Computed values

zinc iron indium oxide ZnFeInO4 [P3m1]
functional: r2SCAN+U+rVV10
site magnetic moment (max.): 3.80 Bohr magnetons
magnetic polarization J: 0.00 T
ferromagnetic stabilization energy relative to the lowest competing magnetic order: -213 meV per magnetic atom

Li3Mn2P3O12 [Cc]
functional: r2SCAN+U
site magnetic moment (max.): 3.36 Bohr magnetons
magnetic polarization J: 0.43 T
ferromagnetic stabilization energy relative to the lowest competing magnetic order: 2 meV per magnetic atom

W2Rb2NCl5 [P4/mmm]
functional: r2SCAN+U+rVV10
site magnetic moment (max.): 0.85 Bohr magnetons
magnetic polarization J: 0.00 T

V2O3(OH) [Pm]
functional: r2SCAN+U+rVV10
site magnetic moment (max.): 1.42 Bohr magnetons
magnetic polarization J: 0.56 T
magnitude of the spin polarization at the Fermi level: 100 %
ferromagnetic stabilization energy relative to the lowest competing magnetic order: 32.9 meV per magnetic atom

silver iridium fluoride AgIrF6 [R-3]
functional: r²SCAN
site magnetic moment (max.): 0.81 Bohr magnetons
magnetic polarization J: 0.20 T
magnitude of the spin polarization at the Fermi level: 100 %
ferromagnetic stabilization energy relative to the lowest competing magnetic order: 1 meV per magnetic atom

PuB2C2 [P4/mbm]
functional: r²SCAN
site magnetic moment (max.): 4.76 Bohr magnetons
magnetic polarization J: 0.00 T
magnitude of the spin polarization at the Fermi level: 0.0 %
ferromagnetic stabilization energy relative to the lowest competing magnetic order: -23 meV per magnetic atom

Tc-Mn-Ir compound TcMn6Ir6 [Pmmm]
functional: r²SCAN
site magnetic moment (max.): 3.58 Bohr magnetons
magnetic polarization J: 0.00 T
magnitude of the spin polarization at the Fermi level: 0.0 %
ferromagnetic stabilization energy relative to the lowest competing magnetic order: -327 meV per magnetic atom

VSbO4 [P-42_1m]
functional: r²SCAN
site magnetic moment (max.): 1.50 Bohr magnetons
magnetic polarization J: 0.00 T
ferromagnetic stabilization energy relative to the lowest competing magnetic order: -8 meV per magnetic atom

potassium rhodium oxide K4RhO5 [I4]
functional: r²SCAN
site magnetic moment (max.): 1.13 Bohr magnetons
magnetic polarization J: 0.00 T
ferromagnetic stabilization energy relative to the lowest competing magnetic order: -7 meV per magnetic atom

potassium cobalt oxide K2CoO3 [Cmcm]
functional: r2SCAN+rVV10
site magnetic moment (max.): 1.92 Bohr magnetons
magnetic polarization J: 0.00 T
ferromagnetic stabilization energy relative to the lowest competing magnetic order: -31 meV per magnetic atom

Co-Zn compound Co3Zn [P6_3/mmc]
functional: r²SCAN
site magnetic moment (max.): 1.91 Bohr magnetons
magnetic polarization J: 1.37 T
magnitude of the spin polarization at the Fermi level: 64 %
ferromagnetic stabilization energy relative to the lowest competing magnetic order: 81 meV per magnetic atom

RuRbOF4 [P4/mmm]
functional: r²SCAN
site magnetic moment (max.): 1.29 Bohr magnetons
magnetic polarization J: 0.00 T
ferromagnetic stabilization energy relative to the lowest competing magnetic order: -262 meV per magnetic atom